Simulation summary

Within binary-encounter-Bethe (BEB) theory on Hartree-Fock orbitals with an ωB97M-V threshold, gaseous AuBr3 (name: gold tribromide) (remark: not checked against measurements; its ionization threshold is unsure; Hartree-Fock's electronic state may differ from DFT's) is found to have a total electron impact ionisation cross-section at 70 eV of 16.0 Å², a total electron impact ionisation cross-section at 100 eV of 15.3 Å², a total electron impact ionisation cross-section at 200 eV of 11.9 Å², a total electron impact ionisation cross-section at 500 eV of 6.92 Å² and a total electron impact ionisation cross-section at 1000 eV of 4.18 Å².

Within binary-encounter-Bethe (BEB) theory on Hartree-Fock orbitals with an ωB97M-V threshold, gaseous SiF(NMe2)3 (name: tris(dimethylamino)fluorosilane) (remark: not checked against measurements) is found to have a total electron impact ionisation cross-section at 70 eV of 26.5 Å², a total electron impact ionisation cross-section at 100 eV of 26.2 Å², a total electron impact ionisation cross-section at 200 eV of 21.2 Å², a total electron impact ionisation cross-section at 500 eV of 12.6 Å² and a total electron impact ionisation cross-section at 1000 eV of 7.65 Å².

gaseous Co(SiCl3)(CO) (name: carbonyl(trichlorosilyl)cobalt) was studied in binary-encounter-Bethe (BEB) theory on Hartree-Fock orbitals with an ωB97M-V threshold (remark: not checked against measurements; its ionization threshold is unsure; Hartree-Fock's electronic state may differ from DFT's), where its total electron impact ionisation cross-section at 70 eV equals 17.4 Å², its total electron impact ionisation cross-section at 100 eV equals 17.1 Å², its total electron impact ionisation cross-section at 200 eV equals 14.0 Å², its total electron impact ionisation cross-section at 500 eV equals 8.49 Å² and its total electron impact ionisation cross-section at 1000 eV equals 5.25 Å².

gaseous BH3(PMe3) (name: trihydrido(trimethylphosphine)boron) was studied in binary-encounter-Bethe (BEB) theory on Hartree-Fock orbitals with an ωB97M-V threshold (remark: not checked against measurements), where its total electron impact ionisation cross-section at 70 eV equals 15.0 Å², its total electron impact ionisation cross-section at 100 eV equals 14.4 Å², its total electron impact ionisation cross-section at 200 eV equals 11.1 Å², its total electron impact ionisation cross-section at 500 eV equals 6.39 Å² and its total electron impact ionisation cross-section at 1000 eV equals 3.84 Å².

Within binary-encounter-Bethe (BEB) theory on Hartree-Fock orbitals with an ωB97M-V threshold, gaseous SiCl3 (name: silicon trichloride) (remark: not checked against measurements) is found to have a total electron impact ionisation cross-section at 70 eV of 11.7 Å², a total electron impact ionisation cross-section at 100 eV of 11.2 Å², a total electron impact ionisation cross-section at 200 eV of 8.62 Å², a total electron impact ionisation cross-section at 500 eV of 4.91 Å² and a total electron impact ionisation cross-section at 1000 eV of 2.94 Å².

gaseous Al(CF3)Cl (name: chloro(trifluoromethyl)aluminium) was studied in binary-encounter-Bethe (BEB) theory on Hartree-Fock orbitals with an ωB97M-V threshold (remark: not checked against measurements), where its total electron impact ionisation cross-section at 70 eV equals 9.51 Å², its total electron impact ionisation cross-section at 100 eV equals 9.64 Å², its total electron impact ionisation cross-section at 200 eV equals 8.17 Å², its total electron impact ionisation cross-section at 500 eV equals 5.09 Å² and its total electron impact ionisation cross-section at 1000 eV equals 3.17 Å².

gaseous SiF3(NEt2) (name: (diethylamino)trifluorosilane) was studied in binary-encounter-Bethe (BEB) theory on Hartree-Fock orbitals with an ωB97M-V threshold (remark: not checked against measurements), where its total electron impact ionisation cross-section at 70 eV equals 16.2 Å², its total electron impact ionisation cross-section at 100 eV equals 16.5 Å², its total electron impact ionisation cross-section at 200 eV equals 14.0 Å², its total electron impact ionisation cross-section at 500 eV equals 8.62 Å² and its total electron impact ionisation cross-section at 1000 eV equals 5.34 Å².

Within binary-encounter-Bethe (BEB) theory on Hartree-Fock orbitals with an ωB97M-V threshold, gaseous AsMe (name: methylarsenic) (remark: not checked against measurements) is found to have a total electron impact ionisation cross-section at 70 eV of 7.34 Å², a total electron impact ionisation cross-section at 100 eV of 6.81 Å², a total electron impact ionisation cross-section at 200 eV of 5.05 Å², a total electron impact ionisation cross-section at 500 eV of 2.81 Å² and a total electron impact ionisation cross-section at 1000 eV of 1.67 Å².

gaseous SnFI (name: fluoroiodotin) was studied in binary-encounter-Bethe (BEB) theory on Hartree-Fock orbitals with an ωB97M-V threshold (remark: not checked against measurements), where its total electron impact ionisation cross-section at 70 eV equals 9.71 Å², its total electron impact ionisation cross-section at 100 eV equals 9.07 Å², its total electron impact ionisation cross-section at 200 eV equals 6.85 Å², its total electron impact ionisation cross-section at 500 eV equals 3.91 Å² and its total electron impact ionisation cross-section at 1000 eV equals 2.34 Å².

Within binary-encounter-Bethe (BEB) theory on Hartree-Fock orbitals with an ωB97M-V threshold, gaseous NiH2 (name: nickel dihydride) (remark: not checked against measurements; its ionization threshold is unsure; Hartree-Fock's electronic state may differ from DFT's; a ground state's spin is unsure) is found to have a total electron impact ionisation cross-section at 70 eV of 4.13 Å², a total electron impact ionisation cross-section at 100 eV of 4.02 Å², a total electron impact ionisation cross-section at 200 eV of 3.37 Å², a total electron impact ionisation cross-section at 500 eV of 2.20 Å² and a total electron impact ionisation cross-section at 1000 eV of 1.42 Å².

gaseous FeCl(CO)4 (name: tetracarbonylchloroiron) was studied in binary-encounter-Bethe (BEB) theory on Hartree-Fock orbitals with an ωB97M-V threshold (remark: not checked against measurements; Hartree-Fock's electronic state may differ from DFT's), where its total electron impact ionisation cross-section at 70 eV equals 14.7 Å², its total electron impact ionisation cross-section at 100 eV equals 15.2 Å², its total electron impact ionisation cross-section at 200 eV equals 13.3 Å², its total electron impact ionisation cross-section at 500 eV equals 8.49 Å² and its total electron impact ionisation cross-section at 1000 eV equals 5.34 Å².

Within binary-encounter-Bethe (BEB) theory on Hartree-Fock orbitals with an ωB97M-V threshold, gaseous Al2Me6 (name: trimethylaluminium dimer) (remark: not checked against measurements) is found to have a total electron impact ionisation cross-section at 70 eV of 23.7 Å², a total electron impact ionisation cross-section at 100 eV of 22.7 Å², a total electron impact ionisation cross-section at 200 eV of 17.5 Å², a total electron impact ionisation cross-section at 500 eV of 10.0 Å² and a total electron impact ionisation cross-section at 1000 eV of 6.02 Å².

gaseous GeHI2 (name: diiodogermyl radical) was studied in binary-encounter-Bethe (BEB) theory on Hartree-Fock orbitals with an ωB97M-V threshold (remark: not checked against measurements), where its total electron impact ionisation cross-section at 70 eV equals 14.0 Å², its total electron impact ionisation cross-section at 100 eV equals 12.7 Å², its total electron impact ionisation cross-section at 200 eV equals 9.09 Å², its total electron impact ionisation cross-section at 500 eV equals 4.94 Å² and its total electron impact ionisation cross-section at 1000 eV equals 2.90 Å².

gaseous ZnH(NH2) (name: amidohydridozinc) was studied in binary-encounter-Bethe (BEB) theory on Hartree-Fock orbitals with an ωB97M-V threshold (remark: not checked against measurements), where its total electron impact ionisation cross-section at 70 eV equals 6.00 Å², its total electron impact ionisation cross-section at 100 eV equals 5.95 Å², its total electron impact ionisation cross-section at 200 eV equals 5.03 Å², its total electron impact ionisation cross-section at 500 eV equals 3.25 Å² and its total electron impact ionisation cross-section at 1000 eV equals 2.09 Å².

Within binary-encounter-Bethe (BEB) theory on Hartree-Fock orbitals with an ωB97M-V threshold, gaseous TeH(NCO) (name: hydrido(isocyanato)tellurium) (remark: not checked against measurements) is found to have a total electron impact ionisation cross-section at 70 eV of 8.97 Å², a total electron impact ionisation cross-section at 100 eV of 8.71 Å², a total electron impact ionisation cross-section at 200 eV of 6.92 Å², a total electron impact ionisation cross-section at 500 eV of 4.07 Å² and a total electron impact ionisation cross-section at 1000 eV of 2.47 Å².

Within binary-encounter-Bethe (BEB) theory on Hartree-Fock orbitals with an ωB97M-V threshold, gaseous TiCl(OH)2 (name: chlorodihydroxotitanium) (remark: not checked against measurements; Hartree-Fock's electronic state may differ from DFT's) is found to have a total electron impact ionisation cross-section at 70 eV of 9.81 Å², a total electron impact ionisation cross-section at 100 eV of 9.82 Å², a total electron impact ionisation cross-section at 200 eV of 8.17 Å², a total electron impact ionisation cross-section at 500 eV of 4.99 Å² and a total electron impact ionisation cross-section at 1000 eV of 3.08 Å².